## W7Mo (R-3m), (01-15) surface
DFT (r2SCAN) results
E_vac − E_F: 4.27 eV

## ZrFe5Si3 (P21/m), (100) surface
DFT (r2SCAN) results
E_vac − E_F: 3.91 eV

## (111)-oriented NiRh3Zn4 surface (P4/mmm), ISPIN = 1
DFT (r2SCAN) results
E_vac − E_F: 4.71 eV

## (211)-oriented TiV5 surface (P-1)
DFT (PBEsol) results
E_vac − E_F: 4.55 eV

## LiCuGe (P-6m2), (11-22) surface
DFT (r2SCAN) results
E_vac − E_F: 4.05 eV

## YMn2Ge2 (I4/mmm), (112) surface
DFT (r2SCAN) results
E_vac − E_F: 4.18 eV

## Sn5S6 (C2/m), (110) surface
r2SCAN+rVV10 results
E_vac − E_F: 4.60 eV

## monoclinic Cr5Te8 (C2/m), (11-1) surface
DFT (r2SCAN) results
E_vac − E_F: 5.14 eV